AlIn2Ga3As6 (Cm), +1.2% shear strain between [001] and [010]; PBEsol; energy relative to the unstrained cell: 0.425 meV/atom; shear stress: 0.464 GPa
TaNbO5 (P21/m), +3.38% shear strain between [010] and [100]; SevenNet-l3i5 (machine-learned potential); energy relative to the unstrained cell: 2.585 meV/atom; shear stress: 1.702 GPa
Hf2SnGeO8 (Immm), +2.4% uniaxial strain along [100]; SevenNet-l3i5+D3(BJ) (machine-learned potential); energy relative to the unstrained cell: 6.553 meV/atom; uniaxial stress, positive in tension: 7.360 GPa
θ-Al2O3 (C2/m), +1.12% shear strain between [001] and [010]; vdW-DF2; energy relative to the unstrained cell: 0.215 meV/atom; shear stress: 0.604 GPa
Ba2CeZrO6 (P4/mmm), -1.2% uniaxial strain along [110]; PBEsol; energy relative to the unstrained cell: 1.803 meV/atom; uniaxial stress, positive in tension: -2.856 GPa
BaSrTi2O6 (Amm2), -2.4% biaxial strain in the (001) plane; SevenNet-l3i5+D3(BJ) (machine-learned potential); energy relative to the unstrained cell: 15.55 meV/atom; mean in-plane stress, positive in tension: -8.471 GPa
SnGe (Fmmm), +1.2% shear strain between [100] and [010]; CHGNet 0.3.0 (machine-learned potential) (remark: doubtful: it relaxed to a cell whose proportions differ from the given one's by over 8%); energy relative to the unstrained cell: -1.873 meV/atom; shear stress: -0.140 GPa
4H-silicon carbide, +2.4% biaxial strain in the (0001) plane, other dimensions held; PBE; energy relative to the unstrained cell: 20.88 meV/atom; mean in-plane stress, positive in tension: 12.69 GPa
CuZr (Cm), +2.4% biaxial strain in the (100) plane; MACE-MPA-0 (machine-learned potential); energy relative to the unstrained cell: 5.055 meV/atom; mean in-plane stress, positive in tension: 1.991 GPa
In2GaAl3P2N4 (P1), +2.4% biaxial strain in the (001) plane; PET-OMat-S+D3(BJ) (machine-learned potential); energy relative to the unstrained cell: 12.05 meV/atom; mean in-plane stress, positive in tension: 5.441 GPa
gamma-lithium aluminate, +1.6% biaxial strain in the (001) plane; PET-MAD-S 1.6+D3(BJ) (machine-learned potential); energy relative to the unstrained cell: 2.664 meV/atom; mean in-plane stress, positive in tension: 2.611 GPa
TmYAg2 (Fm-3m), +1.5% biaxial strain in the (111) plane, other dimensions held; MACE-MPA-0 (machine-learned potential); energy relative to the unstrained cell: 4.848 meV/atom; mean in-plane stress, positive in tension: 2.108 GPa
HfNb2MoN4 (P2/m), +2% biaxial strain in the (001) plane; MACE-MPA-0 (machine-learned potential); energy relative to the unstrained cell: 13.40 meV/atom; mean in-plane stress, positive in tension: 9.026 GPa
Nb3Sb (Pm-3n), -3.6% biaxial strain in the (001) plane; r2SCAN; energy relative to the unstrained cell: 61.59 meV/atom; mean in-plane stress, positive in tension: -15.72 GPa
In3Al4P3As4 (R3m), -1.6% uniaxial strain along [0001]; r2SCAN; energy relative to the unstrained cell: 2.478 meV/atom; uniaxial stress, positive in tension: -2.056 GPa
Na2ZnHfO4 (C2/m), +3.6% shear strain between [010] and [100]; SevenNet-l3i5+D3(BJ) (machine-learned potential); energy relative to the unstrained cell: 2.243 meV/atom; shear stress: 1.727 GPa